DFT results

the gas-phase protolysis Ru(Me-amd)2(CO)2 + (CH3)2NNH2 → Ru(CH3N(CH3)NH)(Me-amd)(CO)2 + HMe-amd, HMe-amd: N,N'-dimethylacetamidine, Me-amd: N,N'-dimethylacetamidinate | transition-state theory with Eckart tunneling on ωB97M-V//ωB97X-D3(BJ) (remark: this method missed its lab check on rates; overstated, as the saddle lies below the reactants) | base-10 logarithm of the limiting high-pressure rate constant k$_{∞}$ in cm³ molecule⁻¹ s⁻¹ at 100 °C: -16.8 | base-10 logarithm of the limiting high-pressure rate constant k$_{∞}$ in cm³ molecule⁻¹ s⁻¹ at 200 °C: -15.1 | base-10 logarithm of the limiting high-pressure rate constant k$_{∞}$ in cm³ molecule⁻¹ s⁻¹ at 300 °C: -14.5 | base-10 logarithm of the limiting high-pressure rate constant k$_{∞}$ in cm³ molecule⁻¹ s⁻¹ at 400 °C: -14.7
Ni3Si in Pm-3m, interstitial P, most stable site, P taken from PH3 with release of H2 | r²SCAN+rVV10 on rescaled r²SCAN geometries (remark: not checked against measurements; the small cell strains the interstitial, raising its energy) | solution energy E$_{sol}$ excluding zero-point energy: 2.89 eV | zero-point-corrected dissolution energy (zero-point term from r²SCAN): 2.73 eV
Al replacing In near the interface of an amorphous Al$_{2}$O$_{3}$ layer on amorphous In$_{3}$GaZn$_{2}$O$_{8}$, z = 6.6 Å into a-In$_{3}$GaZn$_{2}$O$_{8}$ (z = 0 at interface 1), bonding neighbors: 6 O | DFT-HSE06 (remark: one site in one model) | net spin magnetic moment in charge state 0: 0.00 μ_B | Al–O bond length, the shortest bond of the Al atom, in charge state 0: 1.873 Å | intrinsic atomic orbital (IAO) partial charge of Al in charge state 0: 1.17 e
La atom dissolved interstitially in amorphous Nb$_{2}$O$_{5}$, +3 charge state, average over supercells | DFT-r2SCAN (remark: not checked against measurements; a learned potential made the glass; a lower path may be missing; the glass settles at the lowest site, which raises the barrier) | overall barrier to travel 10 Å from the most stable position: 2.74 eV
near-interfacial V_Ge center in a SiO$_{2}$-on-Ge(001) stack, 3.4 Å from interface 1 into the Ge, bonded to 4 Ge atoms | HISS (remark: one site in one model; shallow levels aren't counted; a nearby site is lower; a lower state of another sort isn't counted) | equilibrium trap charge state with E$_{F}$ at E$_{v}$ of Ge: 0.00 e | q(E$_{F}$ = E$_{C}$), Ge: -2 e
indium gallium zinc oxide in P2/m, nearest-neighbor Al$_{Ga}$–Va$_{Ga}$ pair, Ga and Zn ordered in rows, charge -3, C1 symmetry, local vibrational mode: the 2nd highest of 2 found about its light atoms, mostly of atoms other than the defect's Al | HSE06 at r²SCAN's lattice (remark: its lab check passed, but had no case like this; may lie within the host's longitudinal optical band) | harmonic frequency: 721 cm^-1
A-type lanthanum(III) oxide, N$_{O}$ defect, total magnetic moment 0 μB for q = +5 and 1 μB for q = +4 | HISS (remark: an unsure charge correction; such barriers missed their lab check, and real ones can be far lower) | ΔE$_{b}$ for electron capture, q = +5 (classical, from potential energy curves along the configuration coordinate): 1.46 eV | non-radiative electron-capture barrier by Marcus theory, starting from charge state +5: 1.31 eV
amorphous In-Ga-Zn oxide (In:Ga:Zn = 1:2:1), Ga atom (bonded to 4 O; 3.00 Å from the defect) at interstitial H (charge +1; as a hydroxyl; nearest metals Ga at 2.5 Å, Zn at 2.5 Å, Zn at 2.6 Å, In at 2.8 Å and Ga at 3.0 Å) | DFT-r2SCAN (remark: such values missed their lab check; a learned potential made the glass) | ⁷¹Ga C_Q: 13.4 MHz | electric-field-gradient (EFG) asymmetry η: 0.83
GaN(0001) covered with ¾ Cl per top-layer Ga, one impact of a neutral 50 eV Ar atom, normal incidence, aimed 0.1 Å from the highest atom (Cl), path passing 0.13 Å from Cl 2.1 Å above the top and 0.40 Å from Ga at the top, slab at 0 K, depth below the host's highest atom (negative above) | r²SCAN molecular dynamics (remark: one trajectory, not a mean) | rise in potential energy 453.4 fs into the simulation: 20.08 eV
gallium zinc oxide (amorphous, 1 Ga per 2 Zn), Ga atom (bonded to 4 O at 1.80 to 1.85 Å), no defects, quench #7 | r²SCAN with semicore states (remark: such values missed their lab check; a learned potential made the glass) | ⁷¹Ga C_Q: 19.1 MHz
clean (110)-oriented GaAs surface, N atom (bonded to 2 C and Zr, and to Ga of the surface) of intact adsorbed ZrCp(NMe2)3, θ = 0.74 nm⁻² | HSE06 ΔSCF on r²SCAN+rVV10 geometries (remark: not checked against measurements) | N 1s core-level binding-energy shift relative to N bonded to 2 C and Zr in gaseous ZrCp(NMe2)3, averaged over 3 such atoms: 0.45 eV
C diffusion along the Σ5 (001) twist grain boundary in fcc Cu | RPBE (remark: the same calculation in r2SCAN missed its lab check) | activation enthalpy of diffusion in the [310] direction, including any defect formation enthalpy: 0.60 eV
(OH + H)/Si(100)-(2×1) (one pair per dimer, all OH on one side of the row), surface O atom (bonded to Si, and to Al of the adsorbate; 0.1 Å below the adsorbate-free surface's top heavy atom) beside reacted Al(NMe2)3 (turned into C6H19AlN3 (with H from the slab, on O)), θ = 0.85 nm⁻² | PBEsol ΔSCF on r²SCAN+rVV10 geometries (remark: its lab check passed, but had no case like this; the surface is metastable, as it has a lower form; other products may be lower) | O 1s BE (vs. E$_{vac}$ of the adsorbate-free surface, one-point calibration to experiment): 535.02 eV
Sr/1H-MoS$_{2}$ free-standing monolayer with a four-S vacancy cluster made of two adjacent empty columns (one Sr atom) | r²SCAN+rVV10 (remark: this method missed its lab check; a lower state that displaces an atom of the sheet isn't counted) | binding energy at the most stable site, relative to the free atom (positive = bound): 4.63 eV | relative energy of the deepest site (zero: Sr atom in its bulk): -2.65 eV | lowest-energy-site energy with respect to an adatom on the pristine monolayer: -2.87 eV
Cl_O in amorphous In-Ga-Zn-O (In:Ga:Zn = 4:2:3), O site, original bond lengths Ga–O 1.82 Å, Zn–O 1.97 and 2.02 Å, In–O 2.26 Å | DFT-HSE06 (remark: a learned potential made the glass; not checked against measurements; one site in one model; includes a lasting rearrangement of the glass) | ΔE for filling V_O with ½Cl$_{2}$ (q = +2 → +1, E$_{F}$ = E$_{CBM}$, negative if favorable): -1.37 eV
gas-phase reaction SiH$_{3}$N(CH$_{3}$)$_{2}$ + PH$_{3}$ → CH$_{3}$N(CH$_{3}$)SiH$_{2}$PH$_{2}$ + H$_{2}$ | ωB97X-D3(BJ) | r(Si–P) for the bond formed in the first product: 2.25 Å | Mayer bond order of the first product's new silicon–phosphorus bond: 1.05 | Hirshfeld charge q(Si) in the first product: 0.30 e | distance between the two newly bonded H atoms in the second product: 0.76 Å | H–H Mayer bond order (newly formed bond, second product): 1.00
O$_{3}$* → O$_{2}$* + O* on Ir(211) already carrying 1.8 × 10¹⁴ CH$_{2}$CHCH$_{2}$/cm², 1.09 nm² surface supercell | RPBE//rev-vdW-DF2 (remark: no saddle, as the path falls straight to the products) | highest energy on the proposed pathway, referenced to products adsorbed on separate slabs: 2.77 eV | highest energy on the proposed pathway, relative to the vapor-phase reactant: -2.78 eV
ligand redistribution Ti(CH$_{3}$)Cl$_{3}$(g) + Al(C$_{2}$H$_{5}$)$_{3}$(g) → Ti(C$_{2}$H$_{5}$)Cl$_{3}$(g) + Al(C$_{2}$H$_{5}$)$_{2}$(CH$_{3}$)(g) | r²SCAN-D4//ωB97X-D3(BJ) (remark: not checked against measurements) | TS enthalpy at 298 K relative to separated reactants (singlet pathway, step 2 of 2): -0.9 kJ/mol
zinc-blende Si$_{0.5}$Ge$_{0.5}$, nearest-neighbor H$_{i}$–O$_{i}$ pair, ordered alloy, total magnetic moment 0 μB for q = +1 and 1 μB for q = 0, metastable configuration for q = +1 | DD-r²SCAN (remark: one charge is never the lowest (negative U)) | configuration coordinate displacement ΔQ for the +1/0 transition: 7.25 amu^½ Å | maximum displacement of any atom between the q = +1 and q = 0 geometries: 1.08 Å
ZnO (P63mc) with Mn on 2.78% of the Zn sites (1.2×10²¹ cm⁻³), periodic array of neutral dopants, at the undoped r2SCAN lattice, no spin-orbit coupling | HSE06 on r²SCAN geometries (remark: not checked against measurements) | zone-folding-corrected conduction-band group velocity relative to the undoped band's, at the Fermi level that one electron per dopant would give: 1 | unfolded CB spectral weight at E$_{F}$ assuming 1 e⁻ per dopant: 99 % | Mn character of the conduction band at the Fermi level corresponding to one electron per dopant: 0.9 % | replaced-atom character of the undoped conduction band at the energy corresponding to a filling of one electron per dopant: 1.3 %
gaseous Ir(NH2)2, name: diamidoiridium | B2GP-PLYP-D3(BJ)//ωB97X-D3(BJ) (remark: not checked against measurements; this method's vertical and adiabatic electronic energies are in an impossible order, so at least one is poor) | vertical electron affinity (VEA): 1.15 eV
amorphous oxide with a metal composition of In:Ga:Zn = 2:1:2, In atom (bonded to 5 O; 3.41 Å from the defect) at an O vacancy (charge 0; the missing O was bonded to 2 Ga and 1 Zn; nearest metals Ga at 1.3 Å, Zn at 1.9 Å, Ga at 2.7 Å, Zn at 2.8 Å and In at 3.4 Å) | LAK on r²SCAN geometries (remark: such values missed their lab check, which had only other elements; a learned potential made the glass; includes a lasting rearrangement of the glass) | ¹¹⁵In NQCC (C_Q): 126 MHz
reaction Rh(C2H4)2(Cp)* → Rh(C2H4)2* + (Cp)* on Rh(111) precovered with 5.1 O per nm², 1.57 nm² surface supercell | harmonic transition-state theory on optB88-vdW//rev-vdW-DF2 (remark: the same calculation in rev-vdW-DF2 missed its lab check on clean surfaces' barriers; any barrier to entering the layer is left out; only an estimate, as no saddle converged; may be too fast, as any rise to the separated fragments isn't counted) | log10(reaction probability per collision from the gas) at 300 °C, site blocking by the layer ignored: -1.1
In/F co-doped BaZrO$_{3}$ perovskite (1 In replacing Zr and 1 F replacing O per 8 f.u.), unstressed, most stable arrangement identified, Pm space group | r²SCAN+rVV10 (remark: not checked against measurements; its symmetry isn't settled) | largest oxygen shift from the ideal position: 0.23 Å | largest fluorine shift from the ideal position: 0.19 Å